Computed values

Mg2SiO4 (space group P-3m1), +3% biaxial strain in the (0001) plane, other dimensions held
functional: r²SCAN+D3(BJ)-ATM
E_strain: 14.78 meV/atom
average in-plane normal stress (+ tensile, − compressive): 7.120 GPa

Sr₂AgAl (space group Amm2, #38)
functional: r2SCAN meta-GGA
heat of formation: -0.22 eV atom⁻¹

BaTa2O6 (space group Pbam)
functional: DFT (PBEsol)
remark: doubtful: two programs disagree under PBEsol; without LO-TO splitting
maximum zone-center phonon frequency (no LO-TO splitting): 825 cm^-1

K₄Li₄SeSTe₂ (space group I4mm, #107)
functional: DFT (PBEsol)
heat of formation: -1.14 eV atom⁻¹